Calculations on the Ti + OH dissociation channel of the isolated Ti(OH) molecule with B2GP-PLYP-D3(BJ)//ωB97X-D3(BJ) (remark: not checked against measurements; a ground state's spin is unsure) yield a bond dissociation energy D_0 of 4.35 eV.

Calculations on cleavage of the AlH3–C2H4 bond in gas-phase AlH3(C2H4) with CCSD(T)//ωB97X-D3(BJ) (remark: not checked against measurements) yield a bond dissociation energy D_0 of 0.39 eV.

With r²SCAN-D4//ωB97X-D3(BJ), we obtain for cleavage of the LaBr2–NH2 bond in gas-phase LaBr2(NH2) (remark: not checked against measurements) a bond dissociation energy D_0 of 4.05 eV.

With B2GP-PLYP-D3(BJ)//ωB97X-D3(BJ), we obtain for the splitting of a free TiOI molecule into neutral TiI and O fragments (remark: not checked against measurements) a bond dissociation energy D_0 of 7.26 eV.

With PBE0-D3(BJ)//ωB97X-D3(BJ), we obtain for the gas-phase dissociation Ag(CNMe) → Ag + CNMe (CNMe: methyl isocyanide) (remark: not checked against measurements) a bond dissociation energy D_0 of 0.31 eV.

With B2GP-PLYP-D3(BJ)//ωB97X-D3(BJ), we obtain for the splitting of a free SO2F2 molecule into neutral SO2F and F fragments (remark: not checked against measurements) a bond dissociation energy D_0 of 4.38 eV.

With ωB97M-V//ωB97X-D3(BJ), we obtain for the gas-phase dissociation SrCp2 → SrCp + Cp (remark: not checked against measurements) a bond dissociation energy D_0 of 3.90 eV.

With PBE0-D3(BJ)//ωB97X-D3(BJ), we obtain for the gas-phase dissociation ZnEt → Zn + C2H5 (remark: not checked against measurements) a bond dissociation energy D_0 of 0.47 eV.

With CCSD(T)//ωB97X-D3(BJ), we obtain for the gas-phase dissociation GaH2(OtBu) → GaH2 + OtBu (remark: not checked against measurements) a bond dissociation energy D_0 of 4.23 eV.

Calculations on the Rh + PH3 dissociation channel of the isolated Rh(PH3) molecule with PBE0-D3(BJ)//ωB97X-D3(BJ) (remark: not checked against measurements; a ground state's spin is unsure; an atom's spin-orbit lowering may be too small) yield a bond dissociation energy D_0 of 1.81 eV.

With r²SCAN-D4//ωB97X-D3(BJ), we obtain for the gas-phase atomization of RhI to Rh + I (remark: not checked against measurements; includes a large, rough spin-orbit shift; a ground state's spin is unsure; an atom's spin-orbit lowering may be too small) a bond dissociation energy D_0 of 2.68 eV.

With r²SCAN-D4//ωB97X-D3(BJ), we obtain for the splitting of a free Ti(GeH3)Cl3 molecule into neutral Ti(GeH3)Cl2 and Cl fragments (remark: not checked against measurements) a bond dissociation energy D_0 of 4.49 eV.

Calculations on the gas-phase dissociation ReI5 → ReI4 + I with PBE0-D3(BJ)//ωB97X-D3(BJ) (remark: not checked against measurements) yield a bond dissociation energy D_0 of 1.55 eV.

With r²SCAN-D4//ωB97X-D3(BJ), we obtain for the gas-phase dissociation Ru(CO)3(thf) → Ru(CO)3 + THF (thf: tetrahydrofuran) (remark: not checked against measurements) a bond dissociation energy D_0 of 1.33 eV.

With r²SCAN-D4//ωB97X-D3(BJ), we obtain for the splitting of a free SiI3 molecule into neutral SiI2 and I fragments (remark: not checked against measurements) a bond dissociation energy D_0 of 1.81 eV.

Calculations on the splitting of a free FeOF2 molecule into neutral FeF2 and O fragments with B2GP-PLYP-D3(BJ)//ωB97X-D3(BJ) (remark: not checked against measurements; the double hybrid and the other functionals disagree; spin-contaminated; an electronic state is unsure) yield a bond dissociation energy D_0 of 0.87 eV.